First-principles data

compound	space group	theory	result
V-Mn-Rh compound VMnRh2	P4/mmm	r²SCAN	3d-projected electron count per V site in the occupied bands 3.8; occupied V 3d band centre relative to E_F -2.06 eV; 3d-projected electron count per Mn site in the occupied bands 5.5; occupied Mn 3d band centre relative to E_F -2.83 eV; 4d-projected electron count per Rh site in the occupied bands 8.3; occupied Rh 4d band centre relative to E_F -2.92 eV
beryllium aluminum hydride BeAlH5	P2_1	r²SCAN	3p-projected electron count per Al site in the occupied bands 1.6; mean energy of the filled aluminum 3p states measured from the valence band edge -3.38 eV; 1s-projected electron count per H site in the occupied bands 1.2; mean energy of the filled hydrogen 1s states measured from the valence band edge -2.85 eV
La2Ni4Sn3Ge	P-4m2	r²SCAN	5d-projected electron count per La site in the occupied bands 2.2; occupied La 5d band centre relative to E_F -2.46 eV; 4f-projected electron count per La site in the occupied bands 0.2; occupied La 4f band centre relative to E_F -1.65 eV; 3d-projected electron count per Ni site in the occupied bands 8.9; occupied Ni 3d band centre relative to E_F -1.76 eV
ordered Zr0.5Ti1.5Ni	C2/m	r²SCAN	4d-projected electron count per Zr site in the occupied bands 3.3; occupied Zr 4d band centre relative to E_F -2.20 eV; 3d-projected electron count per Ti site in the occupied bands 3.0; occupied Ti 3d band centre relative to E_F -1.50 eV; 3d-projected electron count per Ni site in the occupied bands 8.8; occupied Ni 3d band centre relative to E_F -2.49 eV
Au-Zn-Ga compound Au2ZnGa	C2/c	r²SCAN	4p-projected electron count per Ga site in the occupied bands 2.4; occupied Ga 4p band centre relative to E_F -4.03 eV
molybdenum oxide Mo4O11	Cc	r2SCAN+U	4d-projected electron count per Mo site in the occupied bands 3.4; mean energy of the filled molybdenum 4d states measured from the valence band edge -5.69 eV; 2p-projected electron count per O site in the occupied bands 4.7; mean energy of the filled oxygen 2p states measured from the valence band edge -4.45 eV
Ag-Zn-Ga compound Ag6ZnGa	P-1	r²SCAN	4p-projected electron count per Ga site in the occupied bands 2.6; occupied Ga 4p band centre relative to E_F -3.11 eV
bismuth aluminum osmium oxide BiAlOsO6	P312	r²SCAN	5d-projected electron count per Os site in the occupied bands 5.1; occupied Os 5d band centre relative to E_F -5.30 eV; 2p-projected electron count per O site in the occupied bands 4.9; occupied O 2p band centre relative to E_F -4.22 eV
erbium platinum silicide ErPt2Si2	P4/nmm	r²SCAN	5d-projected electron count per Er site in the occupied bands 2.2; occupied Er 5d band centre relative to E_F -3.10 eV; 5d-projected electron count per Pt site in the occupied bands 8.9; occupied Pt 5d band centre relative to E_F -4.71 eV; 3p-projected electron count per Si site in the occupied bands 2.9; occupied Si 3p band centre relative to E_F -4.50 eV
gold iridium sulfide AuIrS2	C2/c	r²SCAN	5d-projected electron count per Au site in the occupied bands 9.6; mean energy of the filled gold 5d states measured from the valence band edge -3.49 eV; 5d-projected electron count per Ir site in the occupied bands 7.6; mean energy of the filled iridium 5d states measured from the valence band edge -2.95 eV; 3p-projected electron count per S site in the occupied bands 4.4; mean energy of the filled sulfur 3p states measured from the valence band edge -4.67 eV
V-Pd compound VPd3	I4/mmm	r²SCAN	3d-projected electron count per V site in the occupied bands 3.7; occupied V 3d band centre relative to E_F -1.85 eV; 4d-projected electron count per Pd site in the occupied bands 9.3; occupied Pd 4d band centre relative to E_F -3.17 eV
nickel copper germanide Ni3CuGe2	Imma	r²SCAN	4p-projected electron count per Ge site in the occupied bands 3.1; occupied Ge 4p band centre relative to E_F -4.93 eV
C16H12CdO5	P2/c	r2SCAN+rVV10	4d-projected electron count per Cd site in the occupied bands 10; mean energy of the filled cadmium 4d states measured from the valence band edge -7.17 eV; 1s-projected electron count per H site in the occupied bands 0.6; mean energy of the filled hydrogen 1s states measured from the valence band edge -6.28 eV; 2p-projected electron count per C site in the occupied bands 2.7; mean energy of the filled carbon 2p states measured from the valence band edge -5.11 eV
Ag2CuSnSe3S	Cm	r2SCAN+rVV10	5p-projected electron count per Sn site in the occupied bands 2.0; 4p-projected electron count per Se site in the occupied bands 4.7; occupied Se 4p band centre relative to E_F -3.09 eV; 3p-projected electron count per S site in the occupied bands 4.8; occupied S 3p band centre relative to E_F -3.53 eV
C9H4N3OSTl	P2_1/c	r2SCAN+rVV10	6s-projected electron count per Tl site in the occupied bands 1.9; mean energy of the filled thallium 6s states measured from the valence band edge -3.12 eV; 6p-projected electron count per Tl site in the occupied bands 0.5; mean energy of the filled thallium 6p states measured from the valence band edge -3.57 eV; 2p-projected electron count per C site in the occupied bands 2.6; mean energy of the filled carbon 2p states measured from the valence band edge -5.24 eV
tungsten boride W2B3	Imm2	r²SCAN	5d-projected electron count per W site in the occupied bands 4.9; occupied W 5d band centre relative to E_F -4.39 eV; 2p-projected electron count per B site in the occupied bands 2.5; occupied B 2p band centre relative to E_F -5.98 eV
Ca2GaBi2	Cmc21	r2SCAN+rVV10	4s-projected electron count per Ga site in the occupied bands 1.4; occupied Ga 4s band centre relative to E_F -6.18 eV; 4p-projected electron count per Ga site in the occupied bands 2.1; 6s-projected electron count per Bi site in the occupied bands 1.8; occupied Bi 6s band centre relative to E_F -11.41 eV; 6p-projected electron count per Bi site in the occupied bands 4.2
Sc-Zr-Al compound ScZr5Al2	Pbam	r²SCAN	3d-projected electron count per Sc site in the occupied bands 1.8; occupied Sc 3d band centre relative to E_F -1.31 eV; 4d-projected electron count per Zr site in the occupied bands 3.2; occupied Zr 4d band centre relative to E_F -1.48 eV; 3p-projected electron count per Al site in the occupied bands 2.4; occupied Al 3p band centre relative to E_F -2.20 eV
rubidium lead chloride RbPb3Cl7	C2/m	r2SCAN+rVV10	4p-projected electron count per Rb site in the occupied bands 6.0; mean energy of the filled rubidium 4p states measured from the valence band edge -9.28 eV; 6s-projected electron count per Pb site in the occupied bands 2.0; mean energy of the filled lead 6s states measured from the valence band edge -5.93 eV; 6p-projected electron count per Pb site in the occupied bands 1.2; 3p-projected electron count per Cl site in the occupied bands 5.5
Zr-Nb-Co compound Zr3NbCo8	R3m	r²SCAN	4d-projected electron count per Zr site in the occupied bands 3.2; occupied Zr 4d band centre relative to E_F -2.58 eV; 4d-projected electron count per Nb site in the occupied bands 4.4; occupied Nb 4d band centre relative to E_F -2.27 eV; 3d-projected electron count per Co site in the occupied bands 7.8; occupied Co 3d band centre relative to E_F -2.51 eV
palladium bismuth antimonide Pd9BiSb2	P4/mmm	r²SCAN	4d-projected electron count per Pd site in the occupied bands 9.4; occupied Pd 4d band centre relative to E_F -3.05 eV; 6s-projected electron count per Bi site in the occupied bands 1.7; occupied Bi 6s band centre relative to E_F -11.50 eV; 6p-projected electron count per Bi site in the occupied bands 3.0; occupied Bi 6p band centre relative to E_F -4.64 eV
La-Mg-Bi compound La2Mg16Bi	R3m	r²SCAN	6p-projected electron count per Bi site in the occupied bands 4.5; occupied Bi 6p band centre relative to E_F -3.08 eV
Ca-Pt-Ga-Al compound Ca2Pt4Ga3Al	P-4m2	r²SCAN	3p-projected electron count per Al site in the occupied bands 2.1; occupied Al 3p band centre relative to E_F -3.90 eV
VPd6Te	P4/mmm	r²SCAN	5p-projected electron count per Te site in the occupied bands 3.9; occupied Te 5p band centre relative to E_F -5.05 eV
Rb5Br4Cl	I4/mmm	r2SCAN+rVV10	4p-projected electron count per Rb site in the occupied bands 6.0; mean energy of the filled rubidium 4p states measured from the valence band edge -8.68 eV; 4p-projected electron count per Br site in the occupied bands 5.8; mean energy of the filled bromine 4p states measured from the valence band edge -0.39 eV; 3p-projected electron count per Cl site in the occupied bands 5.8; mean energy of the filled chlorine 3p states measured from the valence band edge -0.70 eV
Nd-Ni-In compound Nd5Ni6In11	Cmmm	r²SCAN	5d-projected electron count per Nd site in the occupied bands 2.3; occupied Nd 5d band centre relative to E_F -2.36 eV; 3d-projected electron count per Ni site in the occupied bands 8.9; occupied Ni 3d band centre relative to E_F -1.81 eV; 5s-projected electron count per In site in the occupied bands 1.1; occupied In 5s band centre relative to E_F -6.02 eV
lanthanum yttrium antimonide LaYSb2	R-3m	r2SCAN+rVV10	5p-projected electron count per Sb site in the occupied bands 3.8; occupied Sb 5p band centre relative to E_F -1.92 eV
Ca2AgFeO3Se	P4/nmm	r²SCAN	4p-projected electron count per Se site in the occupied bands 5.1; mean energy of the filled selenium 4p states measured from the valence band edge -2.30 eV
MgZrPtAg	F-43m	r²SCAN	4d-projected electron count per Zr site in the occupied bands 3.2; occupied Zr 4d band centre relative to E_F -2.47 eV; 5d-projected electron count per Pt site in the occupied bands 9.1; occupied Pt 5d band centre relative to E_F -3.55 eV; 4d-projected electron count per Ag site in the occupied bands 9.8; occupied Ag 4d band centre relative to E_F -5.56 eV
Rb2Mn2(SO4)3	P2_13	r2SCAN+U	2p-projected electron count per O site in the occupied bands 5.0; mean energy of the filled oxygen 2p states measured from the valence band edge -3.70 eV
Zr-Co-Ga compound Zr4Co2Ga5	P2/m	r²SCAN	4p-projected electron count per Ga site in the occupied bands 2.2; occupied Ga 4p band centre relative to E_F -2.89 eV
C15H20N2O	Cc	r2SCAN+rVV10	2p-projected electron count per N site in the occupied bands 3.2; mean energy of the filled nitrogen 2p states measured from the valence band edge -4.80 eV